Simulation summary

Formula, Space group, System, Functional, Remark, Result, experiment
PtSTe, #12, "S_Pt (q = 0), supercell size: 36 atoms", r2SCAN+rVV10, -, N(E) within ~0.4 eV of E_F 0.256 states/eV per atom, -
manganese cobalt germanide MnCoGe, #194, "Ni_Ge, 1-in-12 replacement", rVV10, -, N(E) within ~0.4 eV of E_F 0.878 states/eV per atom; spin polarization near the Fermi level 0.61 %; M_tot per cell 33.16 Bohr magnetons; largest local spin magnetic moment μ_spin 2.443 Bohr magnetons, -
Ba2MnB2O6(100) slab, #12, 12.5 Å thick, HISS, not the ground state; doubtful: it includes the strain energy of another functional's geometry, surface energy 0.76 J/m², -
ZrAuAl2 intermetallic, #63, "(001)-oriented surface, 13.4 Å thick", HISS, -, WF 4.31 eV, -
Mg3Sc2Au2Zn, P-4m2, -, vdW-DF2, -, N(E) within ~0.4 eV of E_F 0.524 states/eV per atom, -
indium lead fluoride In2PbF4, -, "Pb_In (q = 0) in a sheet, 28-atom cell, μ_i = μ_i(pure element)", DFT-HSE06, doubtful: it includes the strain energy of another functional's geometry, defect formation energy 1.65 eV, -
Nb8Ir intermetallic, #139, "(100)-oriented surface, 4.8 Å thick", MS1, -, WF 3.68 eV, -
BiSeI, Pnma, -, DFT-PBEsol, -, formation enthalpy -0.52 eV/atom, formation enthalpy = -27.2 kcal/mol (vapour pressure measurement)
AuBiAs, P213, "(001) surface, 9.8 Å film", r2SCAN+rVV10, -, computed bandgap energy 0.00 eV, -
Fe5Ni intermetallic, #12, -, DFT-PBEsol, not the ground state, volume per atom 10.0 A^3/atom, -
ScV2 intermetallic, #139, "(110)-oriented surface, 6.7 Å thick", DFT-HSE06, -, N(E) within ~0.2 eV of E_F 0.676 states/eV per atom, -
Mn3Co2 intermetallic, #15, -, DFT-PBEsol, without LO-TO splitting, top zone-centre optical mode 319 cm^-1, -
TaCo6Al5 intermetallic, #65, "V_Co (q = 0) (8-fold site), supercell size: 36 atoms", DFT-HSE06, -, N(E) within ~0.4 eV of E_F 0.287 states/eV per atom; spin polarization near the Fermi level 6.67 %; M_tot per cell 12.06 Bohr magnetons; largest local spin magnetic moment μ_spin 1.140 Bohr magnetons, -
ordered PbS0.5Se0.25Te0.25, #6, -, r2SCAN+rVV10, -, unit-cell parameter a 4.391 Å; lattice parameter b 4.338 Å; lattice parameter c 12.35 Å, -
YCu4Zn2 intermetallic, #139, "(100)-oriented surface, 9.5 Å thick", DFT-HSE06, doubtful, N(E) within ~0.2 eV of E_F 0.303 states/eV per atom, -
NaNiAsO4, #2, -, PBEsol+DMFT, -, largest paramagnetic-state d-shell local moment at long times 1.874 Bohr magnetons; largest equal-time local magnetic moment of any d shell 1.908 Bohr magnetons, -
SrOs2O6, P-31m, -, SevenNet-l3i5 (machine-learned potential), -, K_0 82 GPa, -
NiSe2V2O10, #2, "Vac_O (q = 0) (site 5 of 5), supercell size: 30 atoms", DFT-r2SCAN, -, M_tot per cell 6 Bohr magnetons; largest local spin magnetic moment μ_spin 1.654 Bohr magnetons, -
Fe2Pt3 intermetallic, #43, -, PET-OMat-S (machine-learned potential), -, formation enthalpy -0.15 eV/atom, -
magnesium copper phosphide MgCuP, #129, "(001)-oriented surface, 12.2 Å thick", LAK, doubtful: it includes the strain energy of another functional's geometry, surface energy 0.75 J/m², -
W3S4Te2, #8, "2D slab, 2L", rev-vdW-DF2, doubtful, E_vac − E_CBM 3.20 eV, -
Pd3Al, I4/mcm, "(101) surface, 4.4 Å film", HISS, -, computed bandgap energy 0.00 eV, -
lead oxide Pb2O3, #62, "(001)-oriented surface, 11.7 Å thick", mBEEF, "doubtful: the cells may differ in a second way, such as a distortion that only some of them made, so their differences needn't come from the stated change", E_vac − E_CBM 4.01 eV, -
magnesium molybdenum nitride MgMoN2, #194, "(11-20)-oriented surface, 5.8 Å thick", DFT-r2SCAN, doubtful: the gap is so narrow that the bands may be crossed or inverted, computed minimum direct energy gap 0.049 eV, -